Formula, Space group, Case, Method, Remark, Result
bare amorphous Al2O3, -, "surface Al atom (bonded to 3 O, and to Cl of the adsorbate; 0.2 Å below the adsorbate-free surface's top heavy atom) beside reacted SiCl4 (split into Cl2Si (on O) and 2 × Cl (on Al)), coverage 0.90 per nm²", r2SCAN on r2SCAN+rVV10 geometries, "one small patch, and a learned potential made the glass; other products may be lower", ground-state partial charge on Al from Bader analysis 2.46 e; Bader charge of Al with the core hole (hole charge included) 2.85 e
TiTaN2, I4_1/amd, "interstitial Al, alloy with ordered site occupancies", DFT-r2SCAN, -, "q_Bader(Al) 2.44 e; Al site moment, m(Al) 0.0 μ_B; defect relaxation volume 20.0 Å^3; shortest Al-N interatomic distance 1.79 angstrom; shortest Al-Ti interatomic distance 2.32 angstrom"
an extra Al atom in amorphous La2O3, -, "charge +3, mean over cells' lowest sites", DFT-r2SCAN, a learned potential made the glass, net atomic charge of Al from Bader analysis 2.55 e; total magnetisation 0 μ_B
excess Al atom in non-crystalline MgSiO3, -, "defect charge +3, ensemble average over cells", DFT-r2SCAN, a learned potential made the glass, Bader charge of Al at the transition state of migration 2.59 e; total spin moment at the transition state (TS) of the hop 0 μ_B; nearest-neighbor distance of Al at the transition state of migration 1.76 angstrom; host strain energy at the saddle point of the hop 8.57 eV
clean NiAl(110) surface, -, "surface Al atom (bonded to 6 Ni and 3 Al, and to O of the adsorbate; 0.1 Å above the adsorbate-free surface's top heavy atom) beside reacted W(CO)6 (split into C5O5W (on Al and Ni) and CO (on Ni)), adsorption density 1.08 nm⁻²", r2SCAN on r2SCAN+rVV10 geometries, other products may be lower, ground-state partial charge on Al from Bader analysis 1.82 e; Bader charge of Al with the core hole (hole charge included) 0.43 e
low-cristobalite SiO2 (101) facet terminated by single silanols at 4.9/nm², -, "Al atom (bonded to 2 C and Cl, and to O of the surface) of intact adsorbed AlMe2Cl, adsorption density 0.61 nm⁻²", r2SCAN on r2SCAN+rVV10 geometries, -, ground-state partial charge on Al from Bader analysis 2.33 e; Bader charge of Al with the core hole (hole charge included) 2.45 e; increase in the adsorbate's Bader electron population with the core hole (an overestimate of the charge transfer) 0.14
clean RuAl(110) surface, -, "surface Al atom (bonded to 6 Ru and 3 Al, and to Cl of the adsorbate; level with the adsorbate-free surface's top heavy atom) beside reacted SiCl4 (split into Cl2Si (on Ru) and 2 × Cl (on Al and Ru)), adsorption density 1.00 nm⁻²", r2SCAN on r2SCAN+rVV10 geometries, other products may be lower, ground-state partial charge on Al from Bader analysis 1.93 e; Bader charge of Al with the core hole (hole charge included) 0.61 e
excess Al atom in non-crystalline La2Si2O7, -, "defect charge +3, ensemble average over cells", DFT-r2SCAN, a learned potential made the glass, Bader charge of Al at the transition state of migration 2.56 e; total spin moment at the transition state (TS) of the hop 0 μ_B; nearest-neighbor distance of Al at the transition state of migration 1.70 angstrom; host strain energy at the saddle point of the hop 9.19 eV